Simulation summary

compound, space group, case, functional, result, measured
Bi2CoHfO6, "Pc, No. 7", -, r²SCAN+U, ΔEf -2.05 eV/atom, -
Cs2ThI3Cl3, "P1, No. 1", -, DFT-r2SCAN, average volume per atom 43.7 A^3/atom, -
post-aragonite calcium carbonate, -, -, r²SCAN+rVV10, net magnetization 0.00 μ_B/atom, -
KNb(AsO4)2, R-3, -, r²SCAN+rVV10, K0 16 GPa, -
NaZnBi, "P4/nmm, No. 129", -, the RPA on formation and cohesion (on PBEsol's orbitals), RPA cohesive energy 1.81 eV/atom; RPA formation energy -0.28 eV/atom, -
Rb3BF6, Fm-3m, -, DFT-PBE, average volume per atom 16.3 A^3/atom, -
Cs2WO2F4, "C2/m, No. 12", -, r²SCANh, net magnetization 0.00 μ_B/atom, -
FeRuAl2, "Fm-3m, No. 225", nonmagnetic calculation, DFT-r2SCAN, average volume per atom 12.5 A^3/atom, -
RbScS2, "R-3m, No. 166", -, r²SCAN+rVV10, ΔEf -2.02 eV/atom, -
CaSiF6 (calcium hexafluorosilicate), "R-3, No. 148", -, PBE0, ΔEf -3.68 eV/atom, CaSiF6 (tetragonal): formation enthalpy -2824 kJ/mol (298.15 K)
Mg2CoRh5B2, "P4/mbm, No. 127", -, DFT-r2SCAN, average volume per atom 12.6 A^3/atom, -
Ba3HfRe2O9, Cmmm, -, DFT-r2SCAN, site magnetic moment (max.) 1.23 μB; μ_0M_s 0.00 T; energetic preference for ferromagnetism over the lowest-lying alternative ordering -433 meV per magnetic atom, -